Simulation summary

When a neutral O vacancy (site 1 of 2) in SiO2 in I-4 (36-atom cell, O-rich) is calculated with SevenNet-l3i5 (machine-learned potential) (remark: doubtful), the formation enthalpy is 5.26 eV.

When the V_{Nb}^{0} defect in NbS2 (niobium(IV) sulfide) in P63/mmc, hexagonal (S-rich limit, 24-atom supercell) is calculated with PET-MAD-S 1.6 (machine-learned potential) (remark: doubtful: it includes the strain energy of another functional's geometry), the formation enthalpy is 2.43 eV.

We ran DFT-r2SCAN on the La_{Cd}^{0} defect in CaLaCd2 in Fm-3m, cubic (32-site supercell, all Δμ = 0 relative to the elemental phases) and found that its formation enthalpy is 1.90 eV.

We ran DFT-r2SCAN on the V_{W}^{0} defect in a sheet of ordered W0.5Mo0.5Se2 (36-site supercell, all Δμ = 0 relative to the elemental phases) (remark: doubtful: it includes the strain energy of another functional's geometry) and found that its formation enthalpy is 5.78 eV.